{"formula": "YScAl2N4", "sg": "Cmmm, No. 65", "case": "at 4 GPa", "xc": "GGA-PBE", "maximum distance from Al to its first-shell neighbors [Å]": 2.223, "ΔV/V_0 [%]": -1.976}
{"formula": "Cu2AuAg", "sg": "Pmm2, No. 25", "xc": "SevenNet-0 (machine-learned potential)", "polycrystalline shear modulus in the Voigt-Reuss-Hill approximation [GPa]": 25.51, "VRH-averaged elastic modulus E [GPa]": 71.33, "polycrystalline Poisson's ratio ν (Hill average)": 0.398, "aggregate compressional wave velocity V_P [km/s]": 3.582, "polycrystalline transverse sound velocity [km/s]": 1.473, "Debye temperature from elastic constants [K]": 200.1}
{"formula": "Cd2ZnS3", "sg": "C2, No. 5", "xc": "GGA-PBE", "electron effective mass m* [m_0]": 0.14}
{"formula": "TaNbC", "sg": "P3m1, No. 156", "case": "-1.5% biaxial strain in the (11-20) plane", "xc": "GGA-PBEsol", "lattice parameter along the a axis [Å]": 3.074, "c-axis lattice parameter [Å]": 4.860, "D_calc [g/cm3]": 11.79, "average nearest-neighbor distance [Å]": 2.150, "distance from tantalum to the closest atom in its first coordination shell [Å]": 2.147, "maximum distance from Ta to its first-shell neighbors [Å]": 2.174}
{"formula": "Ti2V2Si3Pd", "sg": "Pm, No. 6", "xc": "r2SCAN meta-GGA", "lattice parameter along the a axis [Å]": 5.127, "b lattice parameter [Å]": 3.600, "c-axis lattice parameter [Å]": 6.328, "D_calc [g/cm3]": 5.531, "average nearest-neighbor distance [Å]": 2.459, "lattice parameter β (conventional cell) [degrees]": 93.53}
{"formula": "HfPtGe2", "sg": "Pmn21", "xc": "r2SCAN meta-GGA", "formation energy per atom [eV/atom]": -0.53}
{"formula": "bcc iron", "xc": "DFT-LDA", "electronic DOS in a window of about ±0.2 eV centered on the Fermi energy [states/eV per atom]": 0.989, "mean magnitude of the group velocity on the Fermi surface [10⁵ m/s]": 4.252, "DOS spin polarization near E_F [%]": 35.66, "polycrystalline shear modulus in the Voigt-Reuss-Hill approximation [GPa]": 118.6, "VRH-averaged elastic modulus E [GPa]": 307.6, "stiffness matrix element C11 [GPa]": 357.4, "experiment": "shear modulus = 81.6 GPa (bcc), Young's modulus = 210 GPa (99% Fe), C11 = 242 GPa (bcc α)"}
{"formula": "Sc2InC MAX phase", "xc": "GGA-PBEsol", "D_calc [g/cm3]": 5.002, "average nearest-neighbor distance [Å]": 2.501, "lattice parameter along the a axis [Å]": 3.310, "c-axis lattice parameter [Å]": 15.17, "average nearest-neighbor distance at the 3-coordinate Sc site [Å]": 2.267}
{"formula": "Ti4MoAl3", "sg": "Cm, No. 8", "case": "-2% biaxial strain in the (100) plane", "xc": "r2SCAN meta-GGA", "lattice parameter along the a axis [Å]": 10.12, "b lattice parameter [Å]": 9.006, "c-axis lattice parameter [Å]": 2.778, "D_calc [g/cm3]": 4.842, "average nearest-neighbor distance [Å]": 2.695, "distance from titanium to the closest atom in its first coordination shell [Å]": 2.670}
{"formula": "PbTiO2Se", "sg": "P4mm, No. 99", "xc": "GW (G₀W₀@LDA)", "calculated lowest direct band-gap energy E_dir [eV]": 2.084}
{"formula": "In2AlN3", "sg": "Imm2, No. 44", "case": "-3.6% uniaxial strain along [001]", "xc": "GGA-PBEsol", "strain energy [meV/atom]": 5.546, "axial stress under uniaxial loading (tensile positive) [GPa]": -3.343}
{"formula": "ZnIn2", "sg": "I4/mcm", "xc": "PET-MAD-S 1.6 (machine-learned potential)", "cell volume per atom [Å³/atom]": 21.9}
{"formula": "WCu", "sg": "Cmmm, No. 65", "case": "on the lattice of WAg", "xc": "GGA-PBEsol", "electronic DOS in a window of about ±0.2 eV centered on the Fermi energy [states/eV per atom]": 0.734, "mean magnitude of the group velocity on the Fermi surface [10⁵ m/s]": 5.269}
{"formula": "ordered In0.5Al1.5O3", "sg": "Cm, No. 8", "case": "-1% biaxial strain in the (001) plane", "xc": "GGA-PBE", "electron effective mass m* [m_0]": 0.34}
{"formula": "Zn4GeSiO8", "sg": "I-4", "xc": "HSE06@PBE", "calculated lowest direct band-gap energy E_dir [eV]": 4.350}
{"formula": "Li2TaNbO6", "sg": "R3, No. 146", "xc": "RPBE", "remark": "doubtful: it includes the strain energy of another functional's geometry", "formation energy per atom [eV/atom]": -2.47}
{"formula": "AuSbTe2", "sg": "R3m, No. 160", "case": "-4.5% biaxial strain in the (11-20) plane", "xc": "GGA-PBEsol", "electronic DOS in a window of about ±0.2 eV centered on the Fermi energy [states/eV per atom]": 0.561}
{"formula": "Ag5LiF6", "sg": "P-3m1, No. 164", "case": "-3% biaxial strain in the (0001) plane, other dimensions held", "xc": "PBE+D4", "electronic DOS in a window of about ±0.4 eV centered on the Fermi energy [states/eV per atom]": 0.073}
{"formula": "ordered CoGe0.125Si0.875", "sg": "R3, No. 146", "xc": "DFT-LDA", "remark": "doubtful: it includes the strain energy of another functional's geometry", "formation energy per atom [eV/atom]": -0.68}
{"formula": "FeCo5Pt6", "sg": "Cmmm, No. 65", "xc": "EAM (force field)", "compression modulus [GPa]": 232}
{"formula": "CaZnO2", "sg": "P3m1, No. 156", "case": "-2% biaxial strain in the (0001) plane", "xc": "PBE0@PBE", "calculated energy gap [eV]": 4.92}
{"formula": "CuZn5O6", "sg": "P3m1", "case": "+1.5% shear strain between [11-20] and [0001]", "xc": "GGA-PBEsol", "remark": "doubtful", "electronic DOS in a window of about ±0.4 eV centered on the Fermi energy [states/eV per atom]": 0.244, "DOS spin polarization near E_F [%]": -23.40}
{"formula": "SnGe", "sg": "P3m1", "case": "+1.2% biaxial strain in the (0001) plane", "xc": "AM05", "electronic DOS in a window of about ±0.2 eV centered on the Fermi energy [states/eV per atom]": 0.080}
{"formula": "SnReS3Se", "sg": "P3m1, No. 156", "xc": "PBE+D3(BJ)", "electronic DOS in a window of about ±0.2 eV centered on the Fermi energy [states/eV per atom]": 0.424}